- ThMg (Pm-3m), (310) surface plane: r²SCAN surface energy 1.14 J/m²
- Y₃Se₄ (C2/m): r²SCAN+rVV10 difference in %R between polarizations (λ = 633 nm) 5 points, mean imaginary relative permittivity ε″ due to interband transitions in the 800–2500 nm range 4.5, average C_abs/V of a small sphere in water (λ = 700–1350 nm) 20.4 μm² per μm³, average C_abs/V of a small sphere in water (λ = 400–700 nm) 3.7 μm² per μm³
- Y₄PdZn (F-43m), (511) surface plane: r²SCAN surface energy 1.16 J/m²
- CsHoTe₂ (R-3m): r²SCAN+rVV10 volume 38.3 A^3/atom
- Ta6O (C2/m): r²SCAN bulk modulus K 231 GPa
- K2TlGdI6 (P21/c): a symmetry test for piezoelectricity maximum electromechanical coupling coefficient k_t² 0.0 %, d33,max 0.0 pC/N, unsigned longitudinal piezoelectric modulus d in the c direction 0.0 pC/N, maximum longitudinal piezoelectric stress coefficient 0.00 C/m², maximum effective transverse piezoelectric coefficient e31,f 0.00 C/m², highest longitudinal piezoelectric g constant 0.0 mV m/N
- SrBON (R-3c): r²SCAN modulus of rigidity 43 GPa, elastic modulus 112 GPa
- GdCuW₂O₈ (P-1): r²SCAN+U modulus of rigidity 45 GPa, elastic modulus 120 GPa
- ThTe₃ (P2₁/m), (001) surface plane: r²SCAN+rVV10 surface energy 0.15 J/m²
- BaTh₃As₄ (R-3m), (01-15) surface plane: r²SCAN+rVV10 surface energy 1.06 J/m²
- Zr3GaO (Cmcm): r²SCAN volume 16.9 A^3/atom
- Hf₃TiC₄ (R-3m): r²SCAN E_f -1.03 eV/atom
- NiGaW₂O₈ (Pc), temperature: 300, mass of: W, mass: 96.0: Boltzmann equation in r²SCAN+U, with W's mass set to 96 (remark: without scattering by spins) average lattice thermal conductivity at 300 K (BTE, r2SCAN+U) with the atomic mass of one element changed 6.43 W/(m·K), maximum directional κ_lat at T = 300 K from the phonon BTE with r²SCAN+U force constants and an artificial mass for one element 8.05 W/(m·K), lattice thermal conductivity along the least conductive direction at 300 K (BTE, r2SCAN+U, atomic mass of one element modified) 5.61 W/(m·K), ratio of highest to lowest directional lattice thermal conductivity at 300 K from the Boltzmann transport equation with r2SCAN+U and a modified atomic mass for one element 1.44, average κL without isotope scattering at 300 K (r2SCAN+U BTE, one element's mass changed) 6.46 W/(m·K), lattice thermal conductivity along the a axis at 300 K from the Boltzmann transport equation using r²SCAN+U, with the mass of one element altered 8.05 W/(m·K)
- CdIn4As4Se (R3m): r²SCAN+rVV10 modulus of rigidity 25 GPa, elastic modulus 67 GPa
- BiZnVO5 (P21/c): HSE06 calculated band gap Eg 4.24 eV
- CsTbZnO₃ (Cmcm): r²SCAN (remark: 4f moments left out) net magnetic moment μ 0.00 Bohr magnetons per atom